Computed values

Task: estimate the PBEsol result for AlSc₂N₃ (Immm) (under an applied pressure of 4 GPa).
Answer: distance from nitrogen to the furthest atom in its first coordination sphere 2.217 angstrom and volume strain εV -1.725 %